With r2SCAN, we obtain for a (010)-oriented AuZn5 surface [P2_1/m, monoclinic] (16.0 Å thick film) an average nearest-neighbor distance of 2.604 Å, a film thickness (nucleus to nucleus) of 14.68 Å and a smallest interatomic separation of 2.545 Å.
With r2SCAN, we obtain for a (10-10)-oriented Zr6CO2 surface [P-31m, trigonal] (4.9 Å thick film) a density of states within about 0.2 eV of the Fermi energy of 0.849 states/eV per atom.
With r²SCAN+D3(BJ), we obtain for Zr2Sn3Se10 [C2/m] an enthalpy of formation of -0.9 eV per atom.
With PBEsol, we obtain for Zr4Co7Ge6 [Im-3m, cubic] a density of states within about 0.4 eV of the Fermi energy of 0.557 states/eV per atom.
With MS-B86bl, we obtain for the (010) surface of Ga2PAs [P21/m] (17.6 Å film) a conduction band minimum below the vacuum level of 4.1 eV.
With r2SCAN, we obtain for an As atom occupying an Au lattice site in Hf4AuGeN2 [P-6m2, hexagonal] (1 in every 4 substituted) a unit-cell parameter a of 3.264 Å, a c lattice constant of 13.43 Å, an average nearest-neighbor distance at the 12-coordinate dopant site of 3.067 Å and a change in cell volume per atom of -0.072 %.
Calculations on a neutral Si vacancy (next to 1 C) in GeSi6C [Amm2, orthorhombic] (64-atom simulation cell) with HSE12 yield a density of states within about 0.4 eV of the Fermi energy of 0.058 states/eV per atom.
Calculations on Te substituting for As in In2Ga2AsSb3 [P3m1] (1 in 4) with r²SCAN+D3(BJ) yield a calculated energy of the lowest unoccupied state relative to the highest occupied state of 0.000 eV.
Calculations on a (10-10)-oriented RbVBr3 surface [P6_3/mmc, hexagonal] (12.7 Å thick film) with PBEsol+DMFT yield a largest persistent d-electron local moment in the paramagnet of 2.967 Bohr magnetons and a maximum equal-time d-shell moment of 3.051 Bohr magnetons.
Calculations on an As atom occupying a Se lattice site (site 3 of 5) in ordered HfSnS1.5Se2.5 [P3m1, trigonal] (1 in every 15 substituted) with HSE06+D3(BJ) (remark: doubtful: it includes the strain energy of another functional's geometry) yield a substitution energy E_sub of 2.5 eV.
Calculations on a B atom occupying a C lattice site (site 2 of 5) in ordered Sn0.2Si0.8C [Cm, monoclinic] (1 in every 15 substituted) with r2SCAN yield a substitution energy E_sub of 1.7 eV.
With LDA, we obtain for ordered Hf0.75Zr0.25S1.75Te0.25 [Pm, monoclinic] a density of states within about 0.4 eV of the Fermi energy of 0.144 states/eV per atom.
Calculations on WRhNi6 [I4/mmm, tetragonal] with PBEsol+DMFT yield a calculated band gap of 0.0 eV.
Calculations on Hf2V3Fe [P6_3/mmc, hexagonal] with PBEsol+DMFT yield a largest persistent d-electron local moment in the paramagnet of 0.198 Bohr magnetons, a maximum equal-time d-shell moment of 1.910 Bohr magnetons and a m*/m_band of 1.240.
Calculations on Mo substituting for Al in AlN [Fm-3m] (1 in 27) with LDA yield a total magnetization of the cell of 3 Bohr magnetons and a largest local spin magnetic moment μ_spin of 2.462 Bohr magnetons.
Calculations on a (001)-oriented Au3In2Bi2 surface [C2/m, monoclinic] (11.5 Å thick film) with PBEsol yield a density of states within about 0.2 eV of the Fermi energy of 0.437 states/eV per atom.